Simulation summary

PBEsol run on Ba3RuN3(0001) surface in #176, 10.9 Å thin film finished: surface energy γ = 0.5 J m-2
mBEEF run on GaAl4N2P3(100) surface in #119, 7.2 Å thin film (remark: doubtful: it includes the strain energy of another functional's geometry) finished: surface energy γ = 0.8 J m-2
LDA run on ordered Ca2NCl0.5I0.5(11-20) surface in #166, 9.2 Å thin film (remark: doubtful: it includes the strain energy of another functional's geometry) finished: surface energy γ = 1.0 J m-2
r²SCAN run on hafnium digermanide(0001) surface in #180, 7.0 Å thin film finished: surface energy γ = 1.7 J m-2
MACE-MPA-0 (machine-learned potential) run on SrCaHgP2 in Cmc21, (010) surface, 8.3 Å film finished: surface energy γ = 0.7 J m-2
HSE06 run on Sc6Ru5Co(001) surface in #71, 6.7 Å thin film (remark: doubtful: it includes the strain energy of another functional's geometry) finished: surface energy γ = 2.2 J m-2
Stillinger-Weber (force field) run on ordered Cd0.6Hg0.4S0.8Se0.2(100) surface in #119, 8.3 Å thin film finished: surface energy γ = 0.8 J m-2
PET-MAD-S 1.6 (machine-learned potential) run on Rh2Pd(100) surface in #139, 5.4 Å thin film finished: surface energy γ = 2.5 J m-2
r²SCAN run on Hf5ZrRu6(010) surface in #65, 20.5 Å thin film finished: surface energy γ = 2.5 J m-2
PET-OMat-S (machine-learned potential) run on Sc4AgZn(110) surface in #123, 4.6 Å thin film finished: surface energy γ = 1.0 J m-2
SevenNet-0 (machine-learned potential) run on Co2NiCu(11-20) surface in #160, 7.4 Å thin film finished: surface energy γ = 2.0 J m-2
HSE06 run on ScCoTiSi2(010) surface in #12, 3.9 Å thin film (remark: doubtful: it includes the strain energy of another functional's geometry) finished: surface energy γ = 2.3 J m-2
PBEsol+U run on Zr2Ni2GaSb in I-42d, (110) surface, 10.5 Å film (remark: doubtful: it includes the strain energy of another functional's geometry) finished: surface energy γ = 2.0 J m-2
EAM (force field) run on Co2Cu5 in C2/m, (100) surface, 8.2 Å film finished: surface energy γ = 1.8 J m-2
PET-OMAD-S (machine-learned potential) run on Nb2WTiO8(100) surface in #65, 3.4 Å thin film finished: surface energy γ = 1.2 J m-2
optB88-vdW run on In2GaAl2As5 in C2, (100) surface, 4.6 Å film (remark: doubtful: it includes the strain energy of another functional's geometry) finished: surface energy γ = 1.0 J m-2